First-principles data

LAK on r2SCAN geometries gives an O atom (neighbours In at 2.07 Å (which has 5 O), In at 2.10 Å (6 O), In at 2.13 Å (6 O); 2.88 Å from the defect) at an O vacancy (charge 0; the missing O was bonded to 3 In; nearest metals In at 1.9 Å, In at 2.0 Å, In at 2.3 Å, In at 3.5 Å and In at 3.8 Å) in amorphous In-Ga-Zn oxide (In:Ga:Zn = 10:1:1) (remark: such values missed their lab check; a learned potential made the glass; it may ionize in a larger cell) a ¹⁷O quadrupolar coupling constant C_Q of 5.37 MHz and an EFG asymmetry parameter η of 0.24.
HSE06 predicts that the N dopant at the O site of amorphous In-Zn-O with cation ratio In:Zn = 1:2 (mean over sites, Fermi level at the conduction band minimum, against ½N2 and ½O2) (remark: a learned potential made the glass; not checked against measurements, and a related check on crystals missed; a single hole may be bound too weakly) has a ΔE_f (charge 0) of 4.67 eV.
optB88-vdW//r2SCAN+rVV10 gives a full inhibitor layer of 1,2-ethanedithiol (bound by ethanedithiol + NH2* → C2H5S2* + NH3) on amorphous Si3N4 with 4.3 NH2 and 4.3 NH per nm² (1.16 nm² cell, 3.4 molecules per nm²) (remark: r2SCAN+rVV10 missed its lab check on layers' densities and losses; one patch of a glass that a learned potential made; the slab has a lower form; this layer may not form) a mean reaction energy per molecule of -0.42 eV and a reaction energy for reinstating the most weakly bound molecule in the layer of -0.44 eV.
harmonic transition-state theory on RPBE//rev-vdW-DF2 gives the reaction RuF5* + Si* → RuF4* + SiF* on Ru/Si-terminated CsCl-type RuSi(110) (remark: the barrier may be too low, as DFT didn't follow the whole path) a log10 of the forward rate coefficient in s⁻¹ per surface site at 200 °C, for unit coverages of the reactants of -2.2, a log10 of the forward rate coefficient in s⁻¹ per surface site at 300 °C, for unit coverages of the reactants of -0.1, a log10 of the forward rate coefficient in s⁻¹ per surface site at 400 °C, for unit coverages of the reactants of 1.3 and a lg(k_rev/s⁻¹) at 300 °C, site-normalised, unit coverages of -9.2.
r2SCAN-D4//ωB97X-D3(BJ) predicts that gaseous Mg(OMe) (name: methoxomagnesium) (remark: not checked against measurements) has an ionization energy without geometry relaxation of 7.51 eV, an AIE of 7.45 eV, an electron affinity (vertical) of 0.98 eV, an adiabatic electron affinity EA_ad of 1.08 eV and a vertical photodetachment energy of the anion of 1.11 eV.
r2SCAN-D4//ωB97X-D3(BJ) gives the reaction CF3O(g) → COF2(g) + F(g) (parent molecule: trifluoromethoxy radical) (remark: not checked against measurements) a bond cleavage energy at 0 K of 1.23 eV.
rev-vdW-DF2//r2SCAN+rVV10 gives the reaction Cu(DME)* + 2 Cl* → Cu vacancy + CuCl2(DME)(g) (DME = 1,2-dimethoxyethane) at a top Cu atom (originally bonded to 4 Cl) on CuCl2(001) (1.67 nm² surface cell) (remark: not checked against measurements; a lower magnetic state may exist; a state may be metastable; its electronic state is in doubt) a desorption energy of the etching product of 1.84 eV.
PBEsol predicts that diffusion of the interstitial H along the Σ7 (321)[-111] symmetric tilt grain boundary in diamond-cubic Si (q = -1) (remark: not checked against measurements; no finite-size charge correction) has a diffusion barrier along [-111] of 0.77 eV, a diffusion barrier along [1-45] of 0.77 eV and a minimum migration barrier over directions, relative to the bulk value of 0.42 eV.
optB88-vdW on rev-vdW-DF2 geometries gives an ordered monolayer of the phosphonic acid C4H11O3P (R-PO(OH)2 → RPO3* + H2, R = butyl) on bare TiN(100) (4.48 molecules per nm², 2 per cell) (remark: this kind of calculation missed its lab check; such changes were mostly too negative; noisy by about 0.05 eV) a change in work function after coating (Δφ) of 1.84 eV.
HSE06 predicts that an O atom (bonded to 1 Si at 1.69 Å, 1 Zr at 2.09 Å and 1 Hf at 2.10 Å; 0.1 Å into the orthorhombic Hf0.5Zr0.5O2 from the interface) in a stack of orthorhombic Hf0.5Zr0.5O2(100) film on an amorphous SiO2 substrate (remark: one small model of the interface; the alloy is an ordered stand-in) has an IAO-derived net atomic charge q(O) in the ground state of -0.82 e.
r2SCAN+rVV10//rev-vdW-DF2 predicts that the (10-10) surface of TaSi2 (P6422) (outer planes as cut: Ta2/Si/Si2/Ta at depths of 0.0/0.8/1.4/2.1 Å) (remark: not checked against measurements) has a vacuum work function of 4.10 eV. When TaSi2 (P6222) is measured, the work function is 4.71 eV (298 K).
unimolecular rate theory on ωB97M(2)//PBE0-D3(BJ) predicts that gaseous AlH3(N(CH3)3) (10 Pa in 100 Pa of N2) (remark: the same calculation in ωB97M-V missed its lab check on main-group rates) has a log10 of an upper bound on the total one-step unimolecular decomposition rate in s⁻¹ at 100 °C of -1.4, a log10 of an upper bound on the total one-step unimolecular decomposition rate in s⁻¹ at 200 °C of 2.2, a log10 of an upper bound on the total one-step unimolecular decomposition rate in s⁻¹ at 300 °C of 4.2, a log10 of an upper bound on the total one-step unimolecular decomposition rate in s⁻¹ at 400 °C of 5.3 and a lower-limit temperature for total one-step unimolecular decomposition at 0.01 s⁻¹ of 90 °C.
one-shot HSE06 on r2SCAN+rVV10 orbitals and geometries gives a free-standing (110) film of 7 cation layers cut from zinc blende (F-43m) AlN (orientation given in the axes of a 4.4 × 4.4 × 4.4 Å cell, both faces clean) (remark: this method missed its lab check; the k-mesh can miss a band edge) an IP (bulk VBM, average of both sides) of 7.05 eV.
r2SCAN + Boltzmann transport with a constant relaxation time gives La4C2Br5 (#71) (relaxed using the r2SCAN functional, a the shortest axis and c the longest) (remark: this method missed its lab check on Hall coefficients for a constant mean free path; without dispersion, so weakly bound layers or chains may lie too far apart; a component's sign depends on the scattering that is assumed; may not be converged; so anisotropic that a polycrystal's value can lie far from the mean; numerically unsure, as it hardly conducts in one direction) a low-field Hall coefficient R_0 for H ∥ a at T = 295 K of -77.8 ×10⁻¹⁰ m³/C, a weak-field ordinary Hall coefficient at 295 K with the magnetic field along the b axis of -18.0 ×10⁻¹⁰ m³/C, a R_H (ordinary, B → 0, B ∥ c, T = 295 K, negative if electron-like) of -23.4 ×10⁻¹⁰ m³/C and a directionally averaged low-field Hall coefficient R_0 at T = 295 K of -39.7 ×10⁻¹⁰ m³/C.
ωB97X-D3(BJ) predicts that the pre-reactive complex for CH3C(O)OH + cyclo-(OSiH2OSiH2OSiH2) → CH3C(O)OSiH2OSiH2OSiH2OH (gas phase) (singlet; second reactant: a molecular model of a siloxane ring of three Si; surface modeled: silica) has a r_Si–O (bond formed during the reaction) of 3.16 Å and a Mayer bond order of the new Si–O bond made by the reaction of 0.03.
PBE0-D3(BJ) gives gaseous RuF5 a dipole moment of 0.65 D, a HOMO energy level of -10.56 eV, a computed HOMO-LUMO energy gap of 4.54 eV, a zero-point energy (ZPE) of 30.4 kJ mol⁻¹, a S°_298 of 356 J/(mol K) and a harmonic ν̃ of the most intense IR band of 731 cm-1.